Computed values

r²SCAN+rVV10 gives monoclinic (P21/c) ZrO2 with Gd on 6.25% of the cation sites and compensating vacancies on 1.56% of the O sites (clamped to the polar phase's (001) plane at +3% biaxial strain, in its own lowest orientation, one quasi-random Zr30Gd2O63 cell) a mean Gd charge state from Bader partitioning, positive for electron loss of 2.20 e, a mean Zr charge state from Bader partitioning, positive for electron loss of 2.68 e and a mean O charge state from Bader partitioning, positive for electron loss of -1.34 e.
r²SCAN+rVV10 gives polar orthorhombic (Pca21) HfO2 with Gd on 6.25% of the cation sites and compensating vacancies on 1.56% of the O sites ((111) film at +1% biaxial strain, one quasi-random Hf30Gd2O63 cell) a mean Gd charge state from Bader partitioning, positive for electron loss of 2.20 e, a mean Hf charge state from Bader partitioning, positive for electron loss of 2.73 e and a mean O charge state from Bader partitioning, positive for electron loss of -1.37 e.